{"compound": "AgCdPd2", "space_group": "Fm-3m, no. 225", "method": "AM05", "density of states within about 0.2 eV of the Fermi energy [states/eV per atom]": 0.246, "⟨v_F⟩ [10⁵ m/s]": 8.390}
{"compound": "F5OZr2", "space_group": "Imm2, no. 44", "system": "with the lattice vectors of Ti2OF5", "method": "r²SCAN", "density of states within about 0.2 eV of the Fermi energy [states/eV per atom]": 0.625}
{"compound": "MgRu4Ti3", "space_group": "R-3m, no. 166", "system": "under biaxial strain of +2% in the (0001) plane", "method": "GGA-PBEsol", "density of states within about 0.2 eV of the Fermi energy [states/eV per atom]": 0.628, "elastic strain energy [meV per atom]": 10.42, "half-trace of the in-plane stress tensor (compression negative) [GPa]": 5.932}
{"compound": "TiAl3-type InPd3", "system": "[100] axis strained uniaxially by +1.5%", "method": "TASK", "density of states within about 0.2 eV of the Fermi energy [states/eV per atom]": 0.332, "⟨v_F⟩ [10⁵ m/s]": 7.797}
{"compound": "HfPt2Se3Te3", "space_group": "P3m1, no. 156", "method": "rev-vdW-DF2", "density of states within about 0.2 eV of the Fermi energy [states/eV per atom]": 0.283}
{"compound": "PtCo4Ni3", "space_group": "Pmm2", "system": "-2% biaxial strain in the (010) plane", "method": "HSE", "remark": "doubtful: the cells may be in different spin or electronic states, so their differences needn't come from the stated change", "density of states within about 0.2 eV of the Fermi energy [states/eV per atom]": 0.337, "spin polarisation near the Fermi level [%]": -34.77, "highest spin magnetic moment among all atomic sites [Bohr magnetons]": 2.238}
{"compound": "YZnPb2", "space_group": "P4/nmm", "method": "r²SCAN-L", "density of states within about 0.2 eV of the Fermi energy [states/eV per atom]": 0.445}
{"compound": "Ti2Sn", "space_group": "P63/mmc", "system": "-1.2% biaxial strain in the (10-10) plane", "method": "r²SCAN+SOC", "density of states within about 0.2 eV of the Fermi energy [states/eV per atom]": 0.461, "elastic strain energy [meV per atom]": 4.140, "half-trace of the in-plane stress tensor (compression negative) [GPa]": -3.074}
{"compound": "Al3InRh4", "space_group": "P4/mmm, no. 123", "system": "under biaxial strain of -1% in the (001) plane", "method": "AM05", "density of states within about 0.2 eV of the Fermi energy [states/eV per atom]": 0.316}
{"compound": "In5N3P2", "space_group": "R3m, no. 160", "method": "GGA-PBEsol", "density of states within about 0.2 eV of the Fermi energy [states/eV per atom]": 0.074}
{"compound": "FeGa2MnNi4", "space_group": "P4/mmm, no. 123", "system": "[001] axis strained uniaxially by +3%", "method": "MGGAC", "density of states within about 0.2 eV of the Fermi energy [states/eV per atom]": 0.285, "spin polarisation near the Fermi level [%]": 21.22, "highest spin magnetic moment among all atomic sites [Bohr magnetons]": 3.786}
{"compound": "AsBiLaLu", "space_group": "R3m, no. 160", "system": "+3% biaxial strain in (0001), no Poisson relaxation", "method": "r²SCAN", "density of states within about 0.2 eV of the Fermi energy [states/eV per atom]": 0.096, "elastic strain energy [meV per atom]": 21.98, "half-trace of the in-plane stress tensor (compression negative) [GPa]": 3.878}
{"compound": "Al2Pd", "space_group": "Fm-3m, no. 225", "system": "at 8 gigapascals", "method": "HSE", "density of states within about 0.2 eV of the Fermi energy [states/eV per atom]": 0.316, "⟨v_F⟩ [10⁵ m/s]": 12.65}
{"compound": "InNbRuSc", "space_group": "P4mm, no. 99", "system": "[100] axis strained uniaxially by -0.8%", "method": "LAK", "density of states within about 0.2 eV of the Fermi energy [states/eV per atom]": 0.722, "⟨v_F⟩ [10⁵ m/s]": 2.557}
{"compound": "Cu3Nb2", "space_group": "I4/mmm, no. 139", "method": "GGA-PBEsol", "density of states within about 0.2 eV of the Fermi energy [states/eV per atom]": 0.667}
{"compound": "PPt5Sc", "space_group": "P4/mmm, no. 123", "method": "revTPSS", "density of states within about 0.2 eV of the Fermi energy [states/eV per atom]": 0.205}
{"compound": "CaO4Pu", "space_group": "R-3m, no. 166", "method": "WC", "remark": "doubtful", "density of states within about 0.2 eV of the Fermi energy [states/eV per atom]": 0.836, "spin polarisation near the Fermi level [%]": 100}
{"compound": "Mn6PdRu", "space_group": "Pm-3, no. 200", "system": "with the lattice vectors of V6RuPd", "method": "r²SCAN+rVV10", "remark": "doubtful", "density of states within about 0.2 eV of the Fermi energy [states/eV per atom]": 0.867, "spin polarisation near the Fermi level [%]": -7.86, "highest spin magnetic moment among all atomic sites [Bohr magnetons]": 3.523}
{"compound": "Ba2IrRuIn4", "space_group": "Amm2", "method": "N12", "density of states within about 0.2 eV of the Fermi energy [states/eV per atom]": 0.663}
{"compound": "Be2Hf", "space_group": "P6/mmm, no. 191", "system": "[11-20] axis strained uniaxially by +1.5%", "method": "r²SCAN", "density of states within about 0.2 eV of the Fermi energy [states/eV per atom]": 0.490, "⟨v_F⟩ [10⁵ m/s]": 5.508, "elastic strain energy [meV per atom]": 2.090, "applied uniaxial stress (σ > 0 for tension) [GPa]": 3.558}
{"compound": "BPt6Ti2", "space_group": "Fm-3m, no. 225", "method": "DFT-LDA", "density of states within about 0.2 eV of the Fermi energy [states/eV per atom]": 1.571, "spin polarisation near the Fermi level [%]": 37.48, "highest spin magnetic moment among all atomic sites [Bohr magnetons]": 0.732}
{"compound": "CuHf5Mn4", "space_group": "P4/mmm, no. 123", "method": "GGA-PBEsol", "density of states within about 0.2 eV of the Fermi energy [states/eV per atom]": 1.069, "spin polarisation near the Fermi level [%]": -34.76, "highest spin magnetic moment among all atomic sites [Bohr magnetons]": 0.902}
{"compound": "Al2C2FeV3", "space_group": "P3m1, no. 156", "system": "under biaxial strain of -1% in the (0001) plane", "method": "r²SCAN", "density of states within about 0.2 eV of the Fermi energy [states/eV per atom]": 0.430, "spin polarisation near the Fermi level [%]": -25.88, "highest spin magnetic moment among all atomic sites [Bohr magnetons]": 1.872, "elastic strain energy [meV per atom]": 2.735, "half-trace of the in-plane stress tensor (compression negative) [GPa]": -3.692}
{"compound": "C3Lu2Mo2", "space_group": "C2/m, no. 12", "system": "+1.5% biaxial strain in (001), no Poisson relaxation", "method": "DFT-LDA", "density of states within about 0.2 eV of the Fermi energy [states/eV per atom]": 0.337}
{"compound": "Ag4Ca5Pd", "space_group": "P4/mmm, no. 123", "method": "rev-vdW-DF2", "density of states within about 0.2 eV of the Fermi energy [states/eV per atom]": 0.602}
{"compound": "La4Te3", "space_group": "R-3m, no. 166", "method": "LAK", "density of states within about 0.2 eV of the Fermi energy [states/eV per atom]": 0.807}
{"compound": "Ge2Mn3V3", "space_group": "Pmm2, no. 25", "method": "r²SCAN", "density of states within about 0.2 eV of the Fermi energy [states/eV per atom]": 0.739}
{"compound": "AlB2-type HfB2", "space_group": "P6/mmm", "method": "WC", "density of states within about 0.2 eV of the Fermi energy [states/eV per atom]": 0.093}
{"compound": "Cd2SeTe", "system": "2D sheet", "method": "DFT-LDA", "density of states within about 0.2 eV of the Fermi energy [states/eV per atom]": 0.242}
{"compound": "Ag2CaGeS4", "space_group": "I-42m, no. 121", "system": "[001] axis strained uniaxially by -1.5%", "method": "vdW-DF3-opt1", "density of states within about 0.2 eV of the Fermi energy [states/eV per atom]": 0.016}
{"compound": "Ag", "system": "+1.5% biaxial strain in (111), no Poisson relaxation", "method": "r²SCAN", "density of states within about 0.2 eV of the Fermi energy [states/eV per atom]": 0.263, "⟨v_F⟩ [10⁵ m/s]": 14.59, "elastic strain energy [meV per atom]": 5.095, "half-trace of the in-plane stress tensor (compression negative) [GPa]": 3.146}
{"compound": "AlPdPt2", "space_group": "P4/mmm, no. 123", "method": "PBEsol+SOC", "density of states within about 0.2 eV of the Fermi energy [states/eV per atom]": 0.717}